Simulation summary

r2SCAN predicts that SrTiSb [I4/mmm] has an enthalpy of formation of -0.68 eV per atom.
HSE06 gives AlPt<sub>2</sub>Mn<sub>2</sub>Ti<sub>2</sub>Ge [P-4m2] a calculated energy gap of 0.00 eV.
HSE06 gives Ca<sub>2</sub>Si<sub>3</sub>O<sub>8</sub> [C2/m] (+1% equibiaxial strain in (001), other strain components zero) an average nearest-neighbor distance of 1.839 Å, a minimum distance from Ca to its nearest neighbors of 2.262 Å and a first-shell Ca bond distance (max.) of 2.494 Å.
r2SCAN gives Pt<sub>3</sub>Rh<sub>5</sub> [I-4m2] (same cell size and shape as Co<sub>5</sub>Pt<sub>3</sub>) an average nearest-neighbor distance of 2.602 Å and an average distance from the Rh site to its 12 nearest neighbors of 2.620 Å.